Simulation summary

ordered ZnGe0.5Si0.5N2 (I-4), Al_Zn, 2a site at x = 0, y = 0, z = 0, in equilibrium with the competing phases the host would decompose into | r2SCAN with HSE06 band edges | defect formation energy at the valence band maximum (q = +1) -1.95 eV | defect formation energy at the valence band maximum (q = 0) 2.01 eV